Calculated properties

XeF2 adsorbed on hydroxylated monoclinic HfO2(001), with 7.6 bridging OH per nm², coverage 0.95 per nm², reacted: split into Xe (unbound) and 2 × F (on Hf), 2 Xe-F bonds opened
functional: r²SCAN+rVV10
remark: not checked against measurements; other products may be lower
reactive adsorption energy from the gas (negative if exothermic): -1.86 eV

Zr(NMe2)4 adsorbed on β-Si3N4(0001) with 6.0 OH and 6.0 NH per nm², coverage 0.67 per nm², reacted: ZrC8H25N4 (with H from the surface, on O)
functional: RPBE-D3//r²SCAN+rVV10
remark: not checked against measurements; the surface is metastable, as it has a lower form; other products may be lower
reactive adsorption energy from the gas (negative if exothermic): -1.89 eV

NH$_{2}$ adsorbed on an α-cristobalite SiO$_{2}$(101) slab carrying 4.9 Si-H per nm², coverage 0.61 per nm², reacted: its N on 1 Si, H came loose from the slab, and in the surface 1 Si-H bond opened
functional: r²SCAN+rVV10
remark: not checked against measurements; other products may be lower
reactive adsorption energy from the gas (negative if exothermic): -0.88 eV

ethanethiol adsorbed on clean Ru(10$\bar{1}$0), coverage 1.09 per nm², reacted: split into C2H5S (on Ru) and H (on Ru), 1 S-H bond opened
functional: vdW-DF2
remark: the same calculation in r2SCAN+rVV10 missed its lab check; other products may be lower
reactive adsorption energy from the gas (negative if exothermic): -2.13 eV

SiH(NMe2)3 adsorbed on bare bixbyite In2O3(111), coverage 0.56 per nm², reacted: split into SiC6H18N3 (on In and O) and H (on O), 1 Si-H bond opened
functional: rev-vdW-DF2//r²SCAN+rVV10
remark: not checked against measurements; electrons probably enter the slab's conduction band, so it's sensitive to the cell and method; other products may be lower
reactive adsorption energy from the gas (negative if exothermic): -3.96 eV

SiH$_{2}$I$_{2}$ adsorbed on a bare GaAs(110) slab, coverage 0.74 per nm², reacted: split into SiH2I (on As) and I (on Ga), 1 I-Si bond opened
functional: rev-vdW-DF2//r²SCAN+rVV10
remark: the same calculation in r2SCAN+rVV10 missed its lab check; other products may be lower
reactive adsorption energy from the gas (negative if exothermic): -1.49 eV

SiH3(NiPr2) adsorbed on bare TiN(111), ending in Ti, coverage 1.08 per nm², reacted: split into SiC6H14N (on Ti) and 3 × H (on Ti), 2 Si-H and 1 C-H bonds opened
functional: rev-vdW-DF2
remark: the same calculation in r2SCAN+rVV10 missed its lab check; other products may be lower
reactive adsorption energy from the gas (negative if exothermic): -5.97 eV

NH2 adsorbed on 4H-SiC(000-1), with one H on each top C atom, coverage 1.02 per nm², reacted: NH3 (with H from the surface, unbound)
functional: ωB97M-V//r²SCAN+rVV10
remark: not checked against measurements; other products may be lower
reactive adsorption energy from the gas (negative if exothermic): -0.55 eV

Hf(NMe2)4 adsorbed on Ge(100)-(2×1), with one SH and one H on each dimer, and every SH on the same side of the row, coverage 0.78 per nm², reacted: HfC8H25N4 (with H from the surface, on S)
functional: r²SCAN+rVV10
remark: not checked against measurements; other products may be lower
reactive adsorption energy from the gas (negative if exothermic): -1.54 eV

acetic acid adsorbed on hydroxylated monoclinic ZrO2(001), with 7.5 bridging OH per nm², coverage 0.93 per nm², reacted: split into C2H3O2 (on Zr) and H (on O), 1 O-H bond opened
functional: rev-vdW-DF2//r²SCAN+rVV10
remark: not checked against measurements; other products may be lower
reactive adsorption energy from the gas (negative if exothermic): -1.39 eV

AlEt₃ adsorbed on clean Pd(111), coverage 0.95 per nm², reacted: split into AlC2H5 (on Pd) and 2 × C2H5 (on Pd), 2 Al-C bonds opened
functional: rev-vdW-DF2
remark: the same calculation in r2SCAN+rVV10 missed its lab check; counts from the monomer, though the vapour can be largely dimers; other products may be lower
reactive adsorption energy from the gas (negative if exothermic): -3.13 eV

dimethylaminosilane (DMAS) adsorbed on a bare Nb(110) slab, coverage 0.81 per nm², reacted: split into SiC2H6N (on Nb) and 3 × H (on Nb), 2 Si-H and 1 C-H bonds opened
functional: r²SCAN+rVV10
remark: this method missed its lab check; other products may be lower
reactive adsorption energy from the gas (negative if exothermic): -4.91 eV

AlMe2Cl adsorbed on fluorinated rutile SnO2(110), with 4.7 terminal F and 4.7 bridging F per nm², coverage 0.78 per nm², reacted: its Al on 2 F, rearranged, and in the adsorbate 1 Al-C bond opened and 1 C-C bond formed
functional: r²SCAN+rVV10
remark: not checked against measurements; electrons probably enter the slab's conduction band, so it's sensitive to the cell and method; depends on the slab's thickness; counts from the monomer, though the vapour can be largely dimers
reactive adsorption energy from the gas (negative if exothermic): -3.15 eV

CoCp(CO)2 adsorbed on a free monolayer of MoS2, with one top S in 16 missing, coverage 0.72 per nm², reacted: split into CoC6H5O (unbound) and CO (on Mo), 1 Co-C bond opened and 1 Co-O bond formed
functional: RPBE-D3//r²SCAN+rVV10
remark: not checked against measurements; other products may be lower
reactive adsorption energy from the gas (negative if exothermic): -0.61 eV

O2 adsorbed on bare Re(0001), coverage 0.95 per nm², reacted: split into 2 × O (on Re), 1 O-O bond opened
functional: RPBE
remark: the same calculation in r2SCAN+rVV10 missed its lab check; other products may be lower
reactive adsorption energy from the gas (negative if exothermic): -6.42 eV

SiH2Cl2 adsorbed on bare TiC(100), coverage 0.82 per nm², reacted: split into SiH2Cl (on C and Ti) and Cl (on Ti), 1 Si-Cl bond opened
functional: vdW-DF2
remark: the same calculation in r2SCAN+rVV10 missed its lab check; other products may be lower
reactive adsorption energy from the gas (negative if exothermic): -0.97 eV

adsorption of Si$_{2}$H$_{6}$ on fluorinated anatase TiO$_{2}$(101) bearing 5.2 terminal and 5.2 bridging F per nm², coverage 0.86 per nm², reacted: split into 2 × SiH3 (on F), 1 Si-Si bond opened
functional: r²SCAN+rVV10
remark: not checked against measurements; electrons probably enter the slab's conduction band, so it's sensitive to the cell and method; other products may be lower
reactive adsorption energy from the gas (negative if exothermic): -1.53 eV

Si$_{2}$H$_{6}$ on pristine hexagonal wurtzite ZnO(10$\bar{1}$0), coverage 0.75 per nm², reacted: split into Si2H4 (on O and Zn) and 2 × H (on Zn), 2 Si-H bonds opened
functional: HSE06-D3//r²SCAN+rVV10
remark: not checked against measurements; other products may be lower
reactive adsorption energy from the gas (negative if exothermic): -2.57 eV

Ga(CH3)3 adsorbed on the clean IrO$_{2}$(110) surface, coverage 0.83 per nm², reacted: split into GaC2H6 (on Ir and O) and CH3 (on Ir), 1 Ga-C bond opened
functional: r²SCAN+rVV10
remark: this method missed its lab check; the thin slab distorts; other products may be lower
reactive adsorption energy from the gas (negative if exothermic): -4.30 eV

HNMe2 adsorbed on zinc-blende ZnS(110), with one H2S for each top Zn, a third of them split into SH and H, coverage 0.82 per nm², reacted: C2H8N (with H from the surface, unbound)
functional: HSE06-D3//r²SCAN+rVV10
remark: not checked against measurements; the surface is metastable, as it has a lower form; other products may be lower
reactive adsorption energy from the gas (negative if exothermic): -1.28 eV

BCl$_{3}$ on the bare, symmetric-dimer (2×1)-reconstructed diamond(100) surface, coverage 0.99 per nm², reacted: split into BCl2 (on C) and Cl (on C), 1 B-Cl bond opened
functional: ωB97M-V//r²SCAN+rVV10
remark: the same calculation in r2SCAN+rVV10 missed its lab check; other products may be lower
reactive adsorption energy from the gas (negative if exothermic): -2.98 eV

SiHMe3 adsorbed on bare GaN(10-10), coverage 1.01 per nm², reacted: split into SiC2H7 (on N) and CH3 (on Ga), 1 Si-C bond opened
functional: rev-vdW-DF2//r²SCAN+rVV10
remark: not checked against measurements; other products may be lower
reactive adsorption energy from the gas (negative if exothermic): -2.47 eV

GaMe3 adsorbed on InP(100)-(2×2), ending in P dimers with one H each, coverage 0.72 per nm², reacted: split into GaC2H6 (on P) and CH3 (on P), 1 Ga-C bond opened
functional: rev-vdW-DF2//r²SCAN+rVV10
remark: not checked against measurements; other products may be lower
reactive adsorption energy from the gas (negative if exothermic): -1.82 eV

GaMe3 adsorbed on Si(100)-(2×1), with one Br on each dimer atom, coverage 0.85 per nm², reacted: split into GaC2H6Br (with Br from the surface, unbound) and CH3 (on Si), 1 Ga-C bond opened
functional: r²SCAN+rVV10
remark: not checked against measurements; other products may be lower
reactive adsorption energy from the gas (negative if exothermic): -1.36 eV